Calculated properties

| Crystal | Case | Method | Remark | Core-level Hf 4f7/2 binding-energy shift (relative to Hf bonded to 4 O in gaseous Hf(OiPr)4) [eV] |
|---|---|---|---|---|
| low-cristobalite SiO2 (101) facet terminated by single silanols at 4.9/nm² | Hf atom (bonded to 4 O, and to O of the surface) of intact adsorbed Hf(OiPr)4, coverage = 0.61/nm2 | HSE06 ΔSCF on r²SCAN+rVV10 geometries | not checked against measurements; at best metastable, as a reacted form is lower; less sure for a transition metal in a compound | 0.11 |